{"formula": "Ta2O9Te2", "sg": "P2_1/c", "case": "W substitutional on Ta, Wyck. 4e, frac. coords 0.37 0.0 0.6, defect's lowest-energy growth limit", "xc": "r2SCAN with HSE06 band edges", "remark": "further charges may be stable", "formation energy with Fermi level in mid gap [eV]": -0.24}
{"formula": "Sn7TiO16", "sg": "Immm", "case": "Sb substitutional on Sn, 4j site at (0.5, 0, 0.38), most favorable growth conditions for the defect", "xc": "r2SCAN with HSE06 band edges", "remark": "further charges may be stable", "formation energy with Fermi level in mid gap [eV]": -1.10}
{"formula": "TiSrO3", "sg": "R-3c", "case": "Nb substitutional on Ti, optimal growth conditions for forming the defect", "xc": "r2SCAN with HSE06 band edges", "remark": "further charges may be stable; By its imaginary polar vibration the perfect crystal would distort at 0 K, and these numbers are for the undistorted form", "formation energy with Fermi level in mid gap [eV]": -1.57}
{"formula": "ZnTi(BO3)2", "sg": "P21/c", "case": "Co on Zn's site, in the growth that favours it most", "xc": "r2SCAN with HSE06 band edges", "remark": "further charges may be stable; Its formation energy is below zero at every Fermi level, so either the crystal takes up this defect in bulk, or a competing phase that would limit it isn't listed", "formation energy with Fermi level in mid gap [eV]": -0.18}
{"formula": "SnSr6O8", "sg": "Fm-3m", "case": "Mn substitutional on Sn, optimal growth conditions for forming the defect", "xc": "r2SCAN with HSE06 band edges", "remark": "further charges may be stable", "formation energy with Fermi level in mid gap [eV]": 1.09}
{"formula": "Ta3LiO8", "sg": "C2/c", "case": "W substitutional on Ta, Wyck. 4e, frac. coords 0 0.67 0.25, defect's lowest-energy growth limit", "xc": "r2SCAN with HSE06 band edges", "formation energy with Fermi level in mid gap [eV]": -0.61}
{"formula": "ilmenite-type ZnGeO3", "sg": "R-3", "case": "interstitial Zn, in the growth that favours it most", "xc": "r2SCAN with HSE06 band edges", "remark": "further charges may be stable", "formation energy with Fermi level in mid gap [eV]": 0.36}
{"formula": "antiperovskite Na3OCl", "case": "Ca substitutional on Na, optimal growth conditions for forming the defect", "xc": "r2SCAN with HSE06 band edges", "remark": "further charges may be stable", "formation energy with Fermi level in mid gap [eV]": 0.07}